Within r2SCAN+rVV10 shifted to the HSE06 gap, orthorhombic NH<sub>3</sub>SO<sub>3</sub> [Pbca] is found to have a RI (long-wavelength limit) of 1.60, an ε<sub>inf</sub> of 2.57, a refractive index at a wavelength of 589 nm of 1.61, a long-wavelength birefringence of 0.000, a 589 nm birefringence of 0.001 and an Abbe number of 81. Experiment gives NH3SO3 (Pbca) a refractive index of 1.553 (298 K).
Within r2SCAN+rVV10, trigonal SnAlS<sub>2</sub> [P3m1] is found to have a shortest Al–S bond length of 2.36 Å and a shortest Sn–S bond length of 2.56 Å.
Within r2SCAN + SOC, monoclinic K<sub>2</sub>Ni(C<sub>4</sub>O<sub>2</sub>S<sub>2</sub>)<sub>2</sub>·2H<sub>2</sub>O [P2<sub>1</sub>/c] is found to have a valence-band spin splitting Δ<sub>v</sub> of 0.00 meV, a valence-band spin-splitting strength α<sub>v</sub> of 0.00 eV Å, a conduction-band spin splitting of 0.00 meV and a spin-splitting parameter α of the conduction band of 0.00 eV Å.
Within r²SCAN, tetragonal Zn<sub>4</sub>PdRh<sub>3</sub> [P4/mmm] is found to have an enthalpy of formation of -0.5 eV atom⁻¹.